First-principles data

1. Zn2MnNbO6 (space group P1, No. 1): PBEsol+DMFT largest lasting moment of a d shell in the paramagnet 3.888 μB, largest instantaneous moment of a d shell 3.968 μB
2. KCdSbCl6 (space group P312, No. 149), (11-20) slab, 10.3 Å film: N12 (remark: doubtful: it includes the strain energy of another functional's geometry) surface energy 0.08 J/m2
3. Mg3ScZr2 (space group C2/m, No. 12): r²SCAN+SOC density of states within about 0.4 eV of the Fermi level 0.872 states/eV per atom
4. Hf5MoRu4 (space group P4/mmm, No. 123), (110) slab, 6.8 Å film: DFT-r2SCAN mean distance to the nearest neighbour 2.738 Å, distance between the film's outermost nuclei 4.782 Å, shortest distance between two atoms 2.666 Å
5. Ti2V2C3 (space group C2/m, No. 12), (010) slab, 7.5 Å film: PET-OMat-S (machine-learned potential) surface energy 3.15 J/m2
6. rutile PbO2, (100) slab, 5.0 Å film: DFT-PBEsol surface energy 0.84 J/m2
7. Ti6NO (space group P-31c, No. 163), (10-10) slab, 8.9 Å film: DFT (LDA) (remark: doubtful: it includes the strain energy of another functional's geometry) surface energy 2.45 J/m2
8. OsSi2 (space group Cmce, No. 64), substitutional manganese impurity at the osmium site (Mn(Os)) (site 2 of 2), 1 in 8: rVV10 net spin moment of the cell 0.999 μB, largest spin moment on one atom 1.056 μB
9. Cs2TaI6 (space group Fm-3m, No. 225): optPBE-vdW density of states within about 0.2 eV of the Fermi level 1.076 states/eV per atom
10. Zn4S3Te (space group Cm, No. 8), neutral oxygen at an interstitial site (O(i)), 32-atom cell, from the pure elements: MACE-MPA-0 (machine-learned potential) formation energy -0.36 eV
11. Ga2AlAs2Sb (space group Imm2): BEEF-vdW (remark: doubtful: the gap is so narrow that the bands may be crossed or inverted) theoretical band gap 0.10 eV
12. SrInP (space group P4/nmm, No. 129): PET-OMat-S (machine-learned potential) elastic constant C44 17.77 GPa, Poisson's ratio (Hill average) 0.238, longitudinal speed of sound in a polycrystal 3.837 km/s, transverse speed of sound in a polycrystal 2.250 km/s, elastic Debye temperature 240.1 K
13. MnFe7 (space group I4/mmm), (100) surface, 9.9 Å film: DFT-PBEsol work function 4.98 eV
14. Ba2Cu3AgO4 (space group C2/m, No. 12): PBEsol+D3(BJ) theoretical band gap 1.63 eV
15. Co5Ga4Ge (space group P4/mmm, No. 123): DFT-PBEsol lattice constant a 2.843 Å, lattice constant c 14.30 Å, density 9.286 g/cm³, mean distance to the nearest neighbour 2.457 Å, shortest distance between two atoms 2.447 Å
16. SrAgAl6 (space group P4/mmm, No. 123): DFT-r2SCAN lattice constant a 4.434 Å, lattice constant c 8.430 Å, density 3.580 g/cm³, mean distance to the nearest neighbour 2.722 Å, mean distance from Al to its 5 nearest neighbours 2.683 Å